DFT (PBEsol) predicts that a Ni interstitial defect (Ni(i)) in wurtzite GaN (charge-neutral) has a distance r(Ni–N) to the 2 nearest N atoms adjacent to Ni or to its site before relaxation of 1.89 Å, an interatomic distance between Ni and the closest of the gallium atoms neighboring it or its unrelaxed position of 2.10 Å, a Ni–N distance for the 3rd nearest N atom among the neighbors of Ni and of its initial site of 2.17 Å, a d(Ni–Ga) for the 2nd–3rd closest Ga neighboring Ni or its starting site of 2.30 Å and a Ni–Ga distance (4th to 5th nearest Ga among the neighbors of Ni and of its initial site) of 2.45 Å.